DFT results

amorphous Al$_{2}$O$_{3}$ surface at a coverage of 7.2 OH per nm², O atom (bonded to C) of intact adsorbed CoCp(CO)2, coverage 0.90 per nm²; PBEsol ΔSCF on r2SCAN+rVV10 geometries (remark: not checked against measurements; one small patch, and a learned potential made the glass; the surface is metastable, as it has a lower form); core-level O 1s binding-energy shift (relative to O bonded to C in gaseous CoCp(CO)2): 0.01 eV
amorphous Si3N4 with 4.3 NH2 and 4.3 NH per nm², O atom (in C2F3O2; bonded to C) of reacted CF3COOH (split into C2F3O2 (on Si) and H (on N)), coverage 0.86 per nm²; PBEsol ΔSCF on r2SCAN+rVV10 geometries (remark: not checked against measurements; one small patch, and a learned potential made the glass; the surface is metastable, as it has a lower form; other products may be lower; less sure, as electrons probably drifted into a level that the hole pulls down); core-level O 1s binding-energy shift (relative to O bonded to C in gaseous CF3COOH): -2.43 eV
m-phase HfO$_{2}$(001) on an amorphous SiO$_{2}$ layer, O atom (bonded to 2 Si at 1.63 Å with an angle of 135°; 4.8 Å from the defect's centre; 4.0 Å into the amorphous SiO2 from the interface) at an O vacancy (charge 0; 3.5 Å into the amorphous SiO2 from the interface) in a stack; r2SCAN ΔSCF on HSE06 geometries (remark: atoms' shifts narrowly missed their lab check; one small model of the interface; includes this model's interface dipole); core-level O 1s binding-energy shift (relative to the mean line inside the monoclinic HfO2 without the defect): 1.82 eV
amorphous In-Ga-Zn-O (In:Ga:Zn = 1:1:2), O atom (neighbours Zn at 1.95 Å (which has 4 O), Zn at 2.00 Å (4 O), Zn at 2.04 Å (4 O), Zn at 2.07 Å (4 O)), defect-free, quenched sample 6; r2SCAN ΔSCF (remark: not checked against measurements; a learned potential made the glass); core-level O 1s binding-energy shift (relative to its element's mean in the defect-free film): 0.20 eV
amorphous InGaZnO$_{4}$, O atom (neighbours Ga at 1.92 Å (which has 4 O), Zn at 1.97 Å (4 O), In at 2.13 Å (5 O), Zn at 2.25 Å (5 O); 2.48 Å from the defect) at an O vacancy (charge 0; the missing O was bonded to 3 In and 1 Ga; nearest metals Ga at 1.8 Å, In at 2.0 Å, In at 2.3 Å, In at 2.6 Å and Ga at 3.6 Å); LAK ΔSCF on r2SCAN geometries (remark: not checked against measurements; a learned potential made the glass; it may ionize in a larger cell); core-level O 1s binding-energy shift (relative to its element's mean in the defect-free film): 0.18 eV
m-phase ZrO$_{2}$(001) on an amorphous SiO$_{2}$ layer, O atom (bonded to 1 Si at 1.62 Å and 2 Zr at 2.20 to 2.28 Å; at the interface) in a stack; HSE06 ΔSCF (remark: atoms' shifts narrowly missed their lab check; one small model of the interface); core-level O 1s binding-energy shift (relative to the mean line inside the monoclinic ZrO2): 0.80 eV
α-quartz SiO$_{2}$, F–Al defect pair (F$_\text{O}$–Al$_\text{Si}$), charge 0, atom: O with 1 Si at 1.59 Å and 1 Al at 1.70 Å, 1.7 Å from the defect; r2SCAN ΔSCF (remark: such values missed their lab check); core-level O 1s binding-energy shift (relative to the perfect crystal): -1.02 eV; initial-state part of the O 1s shift (relative to the perfect crystal): -0.94 eV; final-state (screening) part of the O 1s shift (relative to the perfect crystal): -0.08 eV
Al$_{2}$O$_{3}$ on SiO$_{2}$ (both amorphous), O atom (bonded to 2 Al at 1.73 to 1.74 Å with an angle of 104°; 5.4 Å into the amorphous Al2O3 from the interface) in a stack; PBEsol ΔSCF on HSE06 geometries (remark: atoms' shifts narrowly missed their lab check; one small model of the interface); core-level O 1s binding-energy shift (relative to the mean line inside the amorphous Al2O3): -1.01 eV; initial-state part of the O 1s shift (relative to the mean line inside the amorphous Al2O3): -0.75 eV; final-state (screening) part of the O 1s shift (relative to the mean line inside the amorphous Al2O3): -0.26 eV
amorphous In-Ga-Zn-O (In:Ga:Zn = 1:4:1), O atom (neighbours Ga at 1.85 Å (which has 4 O), Ga at 1.86 Å (4 O), Ga at 1.97 Å (5 O)), defect-free, quenched sample 2; LAK ΔSCF on r2SCAN geometries (remark: not checked against measurements; a learned potential made the glass); core-level O 1s binding-energy shift (relative to its element's mean in the defect-free film): 0.18 eV
Al$_{2}$O$_{3}$ on InGaZn$_{4}$O$_{7}$ (both amorphous), O atom (bonded to 1 H at 0.97 Å, 1 Al at 1.88 Å and 1 Zn at 1.92 Å; bonded to the added H; 0.3 Å into the amorphous Al2O3 from the interface) at an O vacancy with added 2 H (charge +4; 0.3 Å into the amorphous InGaZn4O7 from the interface) in a stack; PBEsol ΔSCF on HSE06 geometries (remark: atoms' shifts narrowly missed their lab check; one small model of the interface; includes a wider rearrangement of the stack; atoms move off their sites; the passivant doesn't stay bonded at the defect); core-level O 1s binding-energy shift (relative to the same atom without the defect): 2.56 eV; initial-state part of the O 1s shift (relative to the same atom without the defect): 2.42 eV; final-state (screening) part of the O 1s shift (relative to the same atom without the defect): 0.14 eV
amorphous In-Ga oxide (In:Ga = 1:1), O atom (neighbours Ga at 1.88 Å (which has 4 O), Ga at 2.05 Å (5 O), In at 2.27 Å (6 O), In at 2.44 Å (6 O); 3.56 Å from the defect) at interstitial H (charge -1; as H on metal; nearest metals In at 1.9 Å, In at 2.0 Å, Ga at 2.6 Å, In at 2.9 Å and Ga at 3.4 Å); LAK ΔSCF on r2SCAN geometries (remark: not checked against measurements; a learned potential made the glass; usually not the lowest form at this charge; includes a lasting rearrangement of the glass; without the cell's charged background, about 0.2 eV higher per unit of positive charge); core-level O 1s binding-energy shift (relative to its element's mean in the defect-free film): 0.18 eV
amorphous In-Ga-Zn-O (In:Ga:Zn = 3:2:1), O atom (neighbours Ga at 1.95 Å (which has 4 O), Ga at 1.98 Å (4 O), Zn at 2.00 Å (4 O), In at 2.06 Å (4 O); 2.88 Å from the defect) at an O vacancy holding one H (charge +1; as H on metal; the missing O was bonded to 2 In, 1 Ga and 1 Zn; nearest metals Ga at 1.9 Å, Zn at 2.5 Å, In at 2.7 Å, In at 3.1 Å and In at 3.6 Å); r2SCAN ΔSCF (remark: not checked against measurements; a learned potential made the glass; without the cell's charged background, about 0.2 eV higher per unit of positive charge); core-level O 1s binding-energy shift (relative to its element's mean in the defect-free film): 1.57 eV
HfO$_{2}$/SiO$_{2}$ gate stack on Si(001), O atom (bonded to 2 Si at 1.64 to 1.66 Å with an angle of 140°; 5.8 Å from the defect's centre; 1.0 Å into the amorphous SiO2 from the Si/SiO2 interface at the channel's upper face) at interstitial H (charge +1; 0.9 Å into the Si from the Si/SiO2 interface at the channel's upper face) in a stack; HSE06 ΔSCF (remark: atoms' shifts narrowly missed their lab check; one small model of the interface); core-level O 1s binding-energy shift (relative to the mean line inside the amorphous SiO2 on the channel's upper face without the defect): -0.41 eV
monoclinic HfZrO$_{4}$ [Pc, monoclinic], O–H defect pair (O$_\text{i}$–H$_\text{i}$), polar orthorhombic phase, Hf and Zr in alternate (001) planes, charge +1, on the O site with 2 Zr at 2.04 to 2.16 Å and 1 Hf at 2.13 Å, atom: O with 1 H at 0.97 Å, 2 Hf at 2.16 to 2.23 Å, 1 Zr at 2.39 Å and 1 O at 2.43 Å, 1.0 Å from the defect; HSE06 ΔSCF on r2SCAN geometries (remark: such values missed their lab check); core-level O 1s binding-energy shift (relative to the same site in the perfect crystal): 2.57 eV; core-level O 1s binding-energy shift (relative to the mean over O's sites in the perfect crystal): 2.33 eV
amorphous ternary oxide containing indium and zinc in a mole ratio of 1 to 5, O atom (neighbours Zn at 1.84 Å (which has 4 O), Zn at 1.96 Å (4 O), Zn at 2.00 Å (5 O), In at 2.54 Å (5 O)), defect-free, quenched sample 2; LAK ΔSCF on r2SCAN geometries (remark: not checked against measurements; a learned potential made the glass); core-level O 1s binding-energy shift (relative to its element's mean in the defect-free film): -0.27 eV
Al$_{2}$O$_{3}$-covered Al$_{0.25}$Ga$_{0.75}$N(0001), O atom (bonded to 3 Al at 1.70 to 2.01 Å; 2.6 Å from the defect's centre; 2.9 Å into the amorphous Al2O3 from the interface at the N face (000-1) of Al0.25Ga0.75N) at an O vacancy (charge 0; 1.1 Å into the amorphous Al2O3 from the interface at the N face (000-1) of Al0.25Ga0.75N) in a stack; PBEsol ΔSCF on HSE06 geometries (remark: atoms' shifts narrowly missed their lab check; one small model of the interface; the glass has partly ordered; atoms move off their sites); core-level O 1s binding-energy shift (relative to the same atom without the defect): -0.32 eV; initial-state part of the O 1s shift (relative to the same atom without the defect): -0.24 eV; final-state (screening) part of the O 1s shift (relative to the same atom without the defect): -0.08 eV
amorphous In-Ga-Zn-O (In:Ga:Zn = 2:2:1), O atom (of a hydroxyl; neighbours Ga at 1.93 Å (which has 5 O), In at 2.19 Å (6 O); H at 1.001 Å; 1.0 Å from the defect) at interstitial H (charge -1; as a hydroxyl; nearest metals Ga at 2.3 Å, In at 2.5 Å, In at 2.7 Å, In at 2.9 Å and Zn at 3.2 Å); LAK ΔSCF on r2SCAN geometries (remark: a learned potential made the glass; metals trap two of the electrons, and in HSE06 such forms are almost never as stable as charge +1; without the cell's charged background, about 0.2 eV higher per unit of positive charge); core-level O 1s binding-energy shift (relative to its element's mean in the defect-free film): 0.62 eV
SiO$_{2}$-capped Si$_{0.75}$Ge$_{0.25}$(110) pseudomorphically strained to silicon, O atom (bonded to 1 H at 1.00 Å and 2 Si at 1.74 Å; bonded to the added H; 2.6 Å into the amorphous SiO2 from the interface) at interstitial H (charge +1; 3.0 Å into the amorphous SiO2 from the interface) in a stack; PBEsol ΔSCF on HSE06 geometries (remark: atoms' shifts narrowly missed their lab check; one small model of the interface); core-level O 1s binding-energy shift (relative to the same atom without the defect): 3.36 eV; initial-state part of the O 1s shift (relative to the same atom without the defect): 3.24 eV; final-state (screening) part of the O 1s shift (relative to the same atom without the defect): 0.12 eV
amorphous In-Zn oxide (In:Zn = 1:1), O atom (neighbours Zn at 1.94 Å (which has 4 O), In at 2.08 Å (6 O), In at 2.17 Å (6 O), In at 2.18 Å (5 O); 2.93 Å from the defect) at an O vacancy holding two H (charge 0; as two H on metals; the missing O was bonded to 4 In; nearest metals In at 2.1 Å, In at 2.1 Å, In at 2.3 Å, In at 2.5 Å and In at 3.5 Å); LAK ΔSCF on r2SCAN geometries (remark: not checked against measurements; a learned potential made the glass; includes a lasting rearrangement of the glass); core-level O 1s binding-energy shift (relative to its element's mean in the defect-free film): 0.41 eV
N-incorporated SiO$_{2}$ on the polar surfaces of 4H-SiC, O atom (bonded to 1 H at 0.97 Å and 1 Si at 1.60 Å with an angle of 125°; bonded to the added H; 1.2 Å into the amorphous SiO2 from the interface at the C face (000-1) of 4H-SiC) at interstitial H (charge 0; spin moment 1 μB; 1.0 Å into the amorphous SiO2 from the interface at the C face (000-1) of 4H-SiC) in a stack; PBEsol ΔSCF on HSE06 geometries (remark: atoms' shifts narrowly missed their lab check; one small model of the interface; the mean of any spin-split line; the H stays a proton, with its electrons on the stack's own atoms); core-level O 1s binding-energy shift (relative to the mean line inside the amorphous SiO2 without the defect): -0.38 eV
GeO$_{2}$ film on the Ge(110) substrate, O atom (bonded to 2 Ge at 1.74 Å with an angle of 143°; 5.6 Å into the amorphous GeO2 from the interface) in a stack; HSE06 ΔSCF (remark: atoms' shifts narrowly missed their lab check; one small model of the interface); core-level O 1s binding-energy shift (relative to the mean line inside the amorphous GeO2): 0.07 eV
a-HfO$_{2}$/a-SiO$_{2}$ capacitor with TiN(001) top and bottom electrodes and an extra 1.7 O atoms per nm², O atom (bonded to 3 Hf at 2.05 to 2.25 Å; 2.9 Å from the defect's centre; 4.3 Å into the amorphous HfO2 from the electrode's outer plane) at interstitial O (2.0 Å into the amorphous HfO2 from the electrode's outer plane) in a stack; LAK ΔSCF on r2SCAN geometries (remark: atoms' shifts narrowly missed their lab check; one small model of the interface; includes a wider rearrangement of the stack; atoms move off their sites); core-level O 1s binding-energy shift (relative to the same atom without the defect): -0.22 eV
amorphous In-Ga-Zn oxide (In:Ga:Zn = 1:2:1), O atom (neighbours Ga at 1.88 Å (which has 4 O), Zn at 1.92 Å (4 O), Zn at 1.95 Å (4 O)), defect-free, quenched sample 4; r2SCAN ΔSCF (remark: not checked against measurements; a learned potential made the glass); core-level O 1s binding-energy shift (relative to its element's mean in the defect-free film): -0.24 eV
amorphous ternary oxide containing indium and zinc in a mole ratio of 2 to 1, O atom (neighbours In at 2.09 Å (which has 4 O), In at 2.18 Å (5 O), In at 2.21 Å (6 O), In at 2.26 Å (5 O); 2.44 Å from the defect) at an O vacancy holding one H (charge +1; as H on metal; the missing O was bonded to 4 In; nearest metals In at 2.1 Å, In at 2.2 Å, In at 2.6 Å, In at 3.0 Å and In at 3.5 Å); HSE06 ΔSCF on r2SCAN geometries (remark: not checked against measurements; a learned potential made the glass; without the cell's charged background, about 0.2 eV higher per unit of positive charge); core-level O 1s binding-energy shift (relative to its element's mean in the defect-free film): 0.62 eV